Computed values

InGaO3 in #148 (at 4 gigapascals) was studied in GW (G0W0 from PBE), where its calculated band gap equals 3.3 eV. Experimentally, InGaO3 (β-Ga2O3 type, C2/m) at ambient pressure has a band gap of 3.3 eV (approximate).
Cd5HgS3Te3 in #156 (+2% (11-20) biaxial strain, out-of-plane dimension fixed) was studied in revTPSS, where its calculated band gap equals 0.0 eV.
Within PBE+D3(BJ), rhombohedral Bi2Se3 (remark: doubtful: the gap is so narrow that the bands may be crossed or inverted) is found to have a calculated band gap of 0.1 eV. When Bi2Se3 (R-3m) is measured, the band gap is 0.27 eV (tetradymite, 298 K).
Al3In2As3Sb2 in #8 was studied in HSE06@PBE, where its calculated band gap equals 1.3 eV.